First-principles data

c-silicon, pair made of Au on a lattice site and C on a lattice site (AuSi–CSi), charge 0, spin 1/2, about Cs symmetry, nucleus: Au with 1 C at 2.23 Å and 3 Si at 2.47 to 2.52 Å, part of the defect, 2.52 Å from the atom with the most spin; DD-PBE0 on HSE06 geometries (remark: transition-metal guests' couplings missed their lab check; the orbital term is left out, and may be large); ¹⁹⁷Au isotropic hyperfine coupling constant: -29.6 MHz; b(¹⁹⁷Au) (A_∥ = A_iso + 2b): 15.3 MHz